{"formula": "interstitial H in amorphous InGaZnO4 of low density (5.24 g/cm³)", "case": "168-atom sample no. 6", "xc": "r2SCAN", "remark": "a learned potential made the glass; not checked against measurements; the RPA puts such levels lower in energy; corrected for the glass's own relaxation", "(+1/-1) transition level below the conduction band minimum (most stable site for each charge state, hydride only for charge -1) [eV]": -0.72, "energy separation EC − ET for the +1/-1 transition between the lowest-energy sites of the two charge states [eV]": -0.53}